Computed values

When copper impurity diffusion along the Σ7 [-111](321) STGB of FCC iridium is calculated with DFT-r2SCAN (remark: this method missed its lab check), the segregation energy from its most stable site in bulk Ir (negative if bound) is -0.16 eV.